Computed values

Sc2PdSn2 (C2/m, No. 12)
functional: r²SCAN
elastic constant (C46): -2.3 GPa